Simulation summary

## LiZn₂ReN₄ (Pmn2₁, No. 31)
r2SCAN meta-GGA results
electron density of states mass: 2.7 m_e
effective density of conduction states at 300 K: 1.1e+20 per cm³
distance to the next conduction band: 0.00 eV
hole mass: 1.5 m_e
hole density of states mass: 1.6 m_e
effective density of valence states at 300 K: 4.9e+19 per cm³